Task: estimate the r2SCAN result for Al2SiO5 in P-1.
Answer: compression modulus 168 GPa
Measurements on Al2SiO5 (phase not stated) find a bulk modulus of 156 GPa.

Q: What does r2SCAN give for NaLi2AlF6 in R3?
A: The D_calc is 2.89 g/cm^3, the ΔE vs. competing phases is 25 meV/atom and the atomisation energy per atom is 4.75 eV/atom.

Task: estimate the HSE06 result for Ir3AsS4 in Cc.
Answer: computed VBM–CBM gap 1.64 eV

Task: estimate the HSEsol result for CsAuTe in I4/mmm.
Answer: enthalpy of formation -0.67 eV/atom

Task: estimate the r²SCAN+rVV10 result for CuAlP2Se6 in P-31c.
Answer: enthalpy of formation -0.36 eV/atom

Task: estimate the r2SCAN result for Sr3Mn2Sb2Te2 in P-3m1.
Answer: enthalpy of formation -1.25 eV/atom

Q: What does PBE give for Li4OBr2 in I4/mmm?
A: The computed VBM–CBM gap is 4.45 eV.

Q: What does r²SCAN+rVV10 give for CsNbN2 in I-42d?
A: The D_calc is 5.06 g/cm^3, the ΔE vs. competing phases is -226 meV/atom and the atomisation energy per atom is 5.34 eV/atom.